Calculated properties

We ran r2SCAN on an In atom (bonded to 6 O; 3.01 Å from the defect) at interstitial H (charge -1; as H on metal; nearest metals In at 1.8 Å, In at 2.6 Å, In at 2.9 Å, In at 3.0 Å and In at 3.1 Å) in amorphous In-Ga-Zn oxide (In:Ga:Zn = 10:1:1) (remark: not checked against measurements; a learned potential made the glass; the structure isn't a minimum in HSE06; usually not the lowest form at this charge; without the cell's charged background, about 0.2 eV higher per unit of positive charge; with the core hole its sign may differ) and found that its In 1s BE shift (initial state only) vs. mean In BE of the defect-free film is 0.09 eV and its initial-state contribution to the In 1s binding energy shift, referenced to the same atom with no defect present is 0.36 eV. We ran HSE06 on r2SCAN geometries on an extra Ti atom in hydrogenated amorphous silicon carbonitride (SiCN:H) with 39% H (charge 0, mean over cells) (remark: not checked against measurements; the glass is a bond-switching model; a lower path may be missing) and found that its barrier for 10 Å migration out of its deepest site is 3.69 eV. We ran r2SCAN ΔSCF on HSE06+D3(BJ) geometries on an O atom (bonded to 4 Hf at 2.05 to 2.76 Å; 4.0 Å from the defect's centre; 3.9 Å into the amorphous HfO2 from the other interface) at interstitial H (charge -1; 6.6 Å into the amorphous HfO2 from the interface) in a stack of a-HfO2-coated WSe2 monolayer (remark: atoms' shifts narrowly missed their lab check; one small model of the interface; includes a wider rearrangement of the stack) and found that its XPS binding-energy shift of O 1s from the same atom's defect-free value is -0.08 eV. We ran r2SCAN on the S atom at the [1-210]-axis symmetric tilt grain boundary on the (10-13) plane of hcp Ru (one solute atom per 0.67 nm²) (remark: only its sign was checked against measurements; the host has moments that may be an artifact) and found that its Rice-Wang ΔW_sep per solute, no solute migration to a better surface site after cleavage (< 0 embrittling) is -2.50 eV and its areal change in separation energy caused by the solute, with no solute rearrangement to other sites on the fracture surface is -0.60 J/m². We ran harmonic transition-state theory on r2SCAN+rVV10//rev-vdW-DF2 on the reaction MoO2(acac)2* + O* → MoO2(acac)* + CH3C(O)2CHC(CH3)O* on Mo(111) (acac: acetylacetonate) (remark: the same calculation in rev-vdW-DF2 missed its lab check on barriers; the saddle is only one stage's, and another may be higher; the barrier may be too low, as DFT didn't follow the whole path; DFT didn't follow the whole path) and found that its common logarithm of the rate constant of the forward reaction in s⁻¹ per site, at 200 °C and unit coverages is -2.4, its common logarithm of the rate constant of the forward reaction in s⁻¹ per site, at 300 °C and unit coverages is 0.3 and its common logarithm of the rate constant of the forward reaction in s⁻¹ per site, at 400 °C and unit coverages is 2.1. When C on O's site next to Si on Hf's site in HfZrO4 in Pc (polar orthorhombic phase, Hf and Zr in alternate (001) planes, charge +1, spin 1/2, on the O site with 2 Hf and 1 Zr at a mean 2.11 Å, about C1 symmetry, nucleus: Zr with 7 O at 2.02 to 2.87 Å and 1 C at 2.45 Å, 2.45 Å from the atom with the most spin) is calculated with DD-PBE0 on HSE06 geometries (remark: the sign means little, as η is near 1), the quadrupolar coupling constant of ⁹¹Zr is 31.2 MHz. We ran PBE0-D3(BJ)/SMD//B3LYP-D4 with 12 explicit outer waters on the solution-phase equilibrium [TaO(C3H2O4)(OH)2(H2O)]⁻ ⇄ [TaO(C3H2O4)(OH)3]²⁻ + H⁺ (solvent: water) (ligand, in any protonation state: malonate) (remark: the same calculation in ωB97M-V/SMD missed its lab check; the method's mean absolute error on like measurements is 2.2 log units) and found that its dissociation constant (pKa, 25 °C) is 5.2. When the 15 O atoms (those within 4 Å of the defect) at an O vacancy holding one H (charge -1; as H on metal; the missing O was bonded to 2 In, 1 Ga and 1 Zn; nearest metals In at 1.8 Å, In at 2.2 Å, Ga at 2.4 Å, Zn at 2.8 Å and Zn at 3.4 Å) in amorphous mixed oxide of indium, gallium and zinc in the atomic proportions 2:1:3 is calculated with r2SCAN (remark: not checked against measurements; a learned potential made the glass; it may ionize in a larger cell; metals trap two of the electrons, and in HSE06 such forms are almost never as stable as charge +1; includes a lasting rearrangement of the glass; without the cell's charged background, about 0.2 eV higher per unit of positive charge), the site-averaged initial-state O 1s CLBE shift relative to the same sites without the defect is -0.03 eV. We ran PBEsol (partly with r2SCAN force constants) + T-matrix and Boltzmann transport on Ca_C in cubic diamond (C) (neutral, 1e20 defects/cm³) (remark: the same calculation in r2SCAN missed its lab check; rough, as its electronic state depends on the k-points; the force constants are rough; sensitive to a small gap between the defect's levels) and found that its average defect scattering rate of 4 THz phonons from mass contrast alone is 0.29 ns⁻¹, its average defect scattering rate of 6 THz phonons from mass contrast alone is 1.9 ns⁻¹, its average defect scattering rate of 8 THz phonons from mass contrast alone is 9.0 ns⁻¹, its average defect scattering rate of 12 THz phonons from mass contrast alone is 170 ns⁻¹, its average defect scattering rate of 16 THz phonons from mass contrast alone is 110 ns⁻¹ and its average defect scattering rate of 24 THz phonons from mass contrast alone is 71 ns⁻¹. When Gd_Ga in beta-Ga2O3 in C2/m, No. 12 (octahedral Ga site, neutral, 1e20 defects/cm³) is calculated with HSE06 (partly with r2SCAN force constants) + T-matrix and Boltzmann transport (remark: the same calculation in r2SCAN missed its lab check; the longest shear waves are probably too slow), the average defect scattering rate of 1 THz phonons from mass contrast alone is 0.14 ns⁻¹. When one additional H atom incorporated in an amorphous Cu60Zr40 matrix (in one cell, at the most stable site, with nearby atoms Zr 2.03, Zr 2.05, Zr 2.10, Zr 2.10 Å away, without zero-point energy) is calculated with PBEsol on rescaled r2SCAN geometries (remark: the same calculation in r2SCAN missed its lab check on diffusion barriers; a learned potential made the glass), the solution energy E_sol at the lowest-energy site (per atom, referenced to H2 gas) is -0.94 eV. We ran PBEsol on rescaled r2SCAN geometries on sulfur trapped by the titanium vacancy in TiAlN2 in I41/amd, No. 141 (S next to 2 N, one Al atom moved from its own site to a site of Ti, including the vacancy's formation, S taken from H2S with release of H2, removed Ti referred to the pure element) (remark: not checked against measurements) and found that its solution energy without ZPE correction is 7.38 eV and its ZPE-corrected solution energy (ZPE from r2SCAN) is 7.33 eV. When Mg/Mo-codoped HfO2 in the antipolar Pbca phase, 3.12 cation% Mg and 3.12 cation% Mo (stress-free, one quasi-random Hf30MgMoO64 cell) is calculated with r2SCAN+rVV10, the O effective coordination number is 3.4 and the mean O bond length is 2.121 Å. When interstitial N in wurtzite AlN in P63mc (net spin 2 μB at charge +1 and 1 μB at charge 0) is calculated with DD-r2SCAN, the mass-weighted atomic displacement between the relaxed +1 and 0 charge states is 2.06 amu^½ Å and the largest shift in atomic position between the relaxed +1 and 0 charge states is 0.37 Å. When a free-standing 0.81 nm diameter [100] nanowire of Ni2Si in Pnma (24 atoms per repeat, as Ni16Si8) is calculated with PBEsol on rescaled r2SCAN geometries (remark: partly reconstructed from the ideal cut), the DOS at EF is 0.475 states/(eV atom). We ran HISS on an O vacancy with 2 N in place of 2 O beside it near the interface of amorphous SiO2 on amorphous InGaZnO4 (model 2) (3.2 Å into the amorphous InGaZnO4 from interface 1) (remark: one site in one model; shallow levels aren't counted; involves a charge at which two N have bonded as N2 or its anion; the defect moves or rebonds away from this site; a nearby site is lower; a lower state of another sort isn't counted; includes a wider rearrangement of the stack) and found that its equilibrium charge state for EF = E_VBM of a-InGaZnO4 is 6 e. We ran r2SCAN+rVV10 on the ligand transfer F* + AlCl(CH3)2 → CH3* + AlFCl(CH3), which hands CH3 to a top In atom (originally bonded to 6 F; already with 1 CH3 in place of as many F) on InF3(01-12) surface (1.17 nm² cell) (remark: other bonds change too) and found that its ZPE correction to the reaction energy (separated reactants → separated products) is 0.02 eV. When the aqueous cleavage of the Si-O bond of SiH2(OSiH3)-OSiH3 (a cluster model of hydrogen silsesquioxane) by F⁻ (3 further explicit waters, etchant at 1 mol/L, associative path) is calculated with ωB97M-V/SMD//B3LYP-D4 (remark: this method missed its lab check; no saddle was found, so a constrained structure stands in for it), the relative Gibbs energy of TS1 (Si-F formation, 25 °C, separated reactants taken as zero) is 49.3 kJ mol⁻¹ and the Gibbs free energy of TS2 (Si–O bond cleavage) relative to the separated reactants at 25 °C is 68.0 kJ mol⁻¹. We ran RPBE//rev-vdW-DF2 on the surface reaction ZrF4* + AlCl3* → AlCl3F* + ZrF3* on an Al-terminated (110) slab of D0_23 ZrAl3 (remark: this method puts whole depositions too far uphill) and found that its reaction energy with each species adsorbed separately is 0.82 eV. We ran RPBE on r2SCAN geometries on an Ti atom dissolved interstitially in amorphous Ta39Al14N47 (relaxed from the largest voids, mean over sites) (remark: the same calculation in r2SCAN missed its lab check; a learned potential made the glass; some hops end in hardly any well; single hops understate the barrier to diffusion) and found that its lowest single-hop migration barrier is 1.31 eV and its E_sol(TS) of the lowest-barrier hop, ref. bulk Ti is 1.42 eV. We ran LC-ωPBE-D3(BJ)/SMD//B3LYP-D4 on the aqueous cleavage of the Si-O bond of Si(OSiH3)(OH)2-OSiH3 (a cluster model of SiO2) by H3PO4 with H3O⁺ (3 further explicit waters, etchant at 1 mol/L, its parts already together, associative path) (remark: this method missed its lab check; the change with temperature is unreliable) and found that its log10 of the per-bond transition state theory rate in s⁻¹ at 80 °C with 1 M preformed etchant complex is 0.3 and its log10 of the per-bond transition state theory rate in s⁻¹ at 160 °C with 1 M preformed etchant complex is 0.5. When the Ti_Si-V_N associate in beta-Si3N4 (charge +3, on the N site with 3 Si at 1.73 Å) is calculated with r2SCAN (remark: such values missed their lab check; the frozen core may make Si's shifts 10 to 20% too large), the Si 2p binding-energy shift from the defect-free crystal in the initial-state approximation (average of 2 atoms 2.9 Å from the defect center) is 1.23 eV, the Si 2p binding-energy shift from the defect-free crystal in the initial-state approximation (average of 2 atoms 3.3 Å from the defect center) is 1.42 eV and the Si 2p binding-energy shift from the defect-free crystal in the initial-state approximation (average of 2 atoms 3.5 Å from the defect center) is 2.16 eV. When (001)-oriented polar orthorhombic HfO2 (space group Pca2_1) between short-circuited (110)-oriented tungsten electrodes (8 cation planes thick, bcc W strained to fit the film, abrupt single-domain model, polarization counted from cubic fluorite, with 1/2 O added for each outermost cation at its top interface, at the top electrode) is calculated with TASK on r2SCAN+rVV10 geometries (remark: the same calculation in r2SCAN+rVV10 missed its lab check; includes any change in the interface's bonding), the Φn(P away from electrode) − Φn(P toward electrode) is -0.09 eV. We ran r2SCAN on Ca migration by the vacancy mechanism in NiSi2 in Fm-3m (on Si's site, paired with a vacancy of Si) (remark: this method missed its lab check) and found that its Q at fixed vacancy concentration is 0.77 eV. When Zr on Si's site next to interstitial O in α-quartz SiO2 in P3221 (charge -1, spin 1/2, about C1 symmetry, nucleus: O with 2 Si at 1.59 to 1.62 Å, 2.57 Å from the atom with the most spin) is calculated with r2SCAN on HSE06 geometries (remark: in a test radical the isotropic part was over 25% off the all-electron value), the ¹⁷O isotropic hyperfine coupling constant is -17.1 MHz and the anisotropic ¹⁷O hyperfine coupling constant b (A∥ = a + 2b) is -3.63 MHz. When the Sc_Ga-V_N associate in alpha-GaN (charge +2, spin 1/2, about Cs symmetry, nucleus: Ga with 4 N at 1.93 to 2.00 Å, 5.52 Å from the atom with the most spin, mean of 2 alike) is calculated with HSE06 (remark: rough, as it's sensitive to the k-mesh; the isotropic part lacks core polarization), the ⁶⁹Ga principal hyperfine coupling constant (smallest in magnitude) is 24.2 MHz, the middle principal value of A(⁶⁹Ga) by magnitude is 24.5 MHz and the principal value of A(⁶⁹Ga) with the greatest magnitude is 30.4 MHz. We ran DD-PBE0 on HSE06 geometries on the Ca_Hf-N_O associate in monoclinic HfO2 (charge +1, spin 1, on the O site with 3 Hf at a mean 2.08 Å, about C1 symmetry, nucleus: Ca with 6 O at 2.14 to 2.43 Å and 1 N at 2.37 Å, part of the defect, 2.37 Å from the atom with the most spin) (remark: the isotropic part lacks core polarization) and found that its isotropic ⁴³Ca hyperfine coupling a is 0.08 MHz and its anisotropic ⁴³Ca hyperfine constant b (A∥ = a + 2b) is -0.91 MHz. We ran TASK on r2SCAN geometries on crystalline InAlP2 (P-4m2) with 6.8×10²⁰ cm⁻³ of C impurities at 6.25% In-site occupancy (ordered alloy, periodic array of neutral dopants, at the undoped r2SCAN lattice, site symmetry m, no spin-orbit coupling) (remark: not checked against measurements; another form is close in energy, and other methods may prefer it; other states lie between the host-like edges; the band edge that is followed isn't the host's outermost in this method) and found that its theoretical doping-induced band gap change between the host-like band edges is 0.017 eV. We ran r2SCAN molecular dynamics on one impact of a neutral 5 eV Cl atom on bare a-InGaZnO4 surface (incident along the normal, aimed at a point 0.1 Å from the highest In atom, on a line that passes 1.69 Å from O at the top and 0.10 Å from In 1.2 Å below the top, slab at 0 K) (remark: one trajectory, not a mean; a learned potential made the glass) and found that its Cl projectile depth at deepest penetration (from the topmost host atom, positive downward) is -0.65 Å, its distance of closest approach between the projectile and any In atom is 1.88 Å, its distance of closest approach between the projectile and any O atom is 2.03 Å, its maximum O recoil energy in the slab is 1.08 eV, its maximum In recoil energy in the slab is 2.08 eV and its maximum Ga recoil energy in the slab is 0.48 eV. When Pd migration by the vacancy mechanism in Ni3Si in Pm-3m (on Ni's site, paired with a vacancy of Ni) is calculated with PBEsol on r2SCAN geometries (remark: not checked against measurements; an upper bound; activation energies built on it missed their lab check), the Em (3D) is 1.25 eV and the highest saddle-point energy for solute jumps, relative to the most stable solute–vacancy pair is 0.89 eV. We ran binary-encounter-Bethe (BEB) theory on G0W0 levels//ωB97X-D3(BJ) on gaseous GeH3(NEtMe) (name: (ethylmethylamino)germane) (remark: not checked against measurements) and found that its E(σ_max) for electron-impact ionization is 70 eV. We ran r2SCAN on In-for-Pd substitution in amorphous Pd80Si20 (mean over sites) (remark: not checked against measurements; a learned potential made the glass; some hops end in hardly any well; only 2 sites gave a value; sites were chosen for an easy hop of the host's atom) and found that its Em into a neighbouring V_Pd is 0.14 eV.